{"compound": "Fe3S4V2", "space_group": "Cm", "method": "MS1", "remark": "doubtful: it includes the strain energy of another functional's geometry", "energy of mixing from V5S4 and Fe5S4 in the I4/m structure [meV/atom]": -9.515}